CuNiO2 (space group C2/m)
functional: UppASD on a fit to orders in HSE06
Néel temperature TN adopted in atomistic spin dynamics (ASD): 511 K
highest magnon frequency at room temperature: 49.0 THz
linewidth of the highest-frequency magnons at room temperature: 4.0 THz

rhombohedral strontium osmium oxide (SrOs2O6) (space group R32)
functional: UppASD on a fit to orders in HSE06
Néel temperature TN adopted in atomistic spin dynamics (ASD): 1992 K
highest magnon frequency at room temperature: 93.4 THz

Ruddlesden–Popper Sr2FeO3F
functional: UppASD on a fit to orders in HSE06
Néel temperature TN adopted in atomistic spin dynamics (ASD): 431 K
highest magnon frequency at room temperature: 16.5 THz
linewidth of the highest-frequency magnons at room temperature: 2.0 THz

LiMnAs (space group P4/nmm)
functional: UppASD on a fit to orders in HSE06
Néel temperature TN adopted in atomistic spin dynamics (ASD): 448 K
highest magnon frequency at room temperature: 25.1 THz
linewidth of the highest-frequency magnons at room temperature: 2.8 THz